[HSE06] O_i in a melt-quenched a-InGaZnO4 model, dT/dt = -3 K/ps during the quench, where the defect of charge 0 is a peroxide species, first O coordinated to Ga at 1.98 Å and In at 2.13 Å, second to Zn at 2.01 Å and In at 2.23 Å (remark: a learned potential made the glass; not checked against measurements, and a related check on crystals missed; a single hole may be bound too weakly; one site in one model): (0/-1) thermodynamic transition level below the conduction band edge = 0.84 eV, (-1/-2) thermodynamic transition level below the conduction band edge = 1.10 eV, (0/-1) thermodynamic transition level above the valence band edge = 1.80 eV, (-1/-2) thermodynamic transition level above the valence band edge = 1.54 eV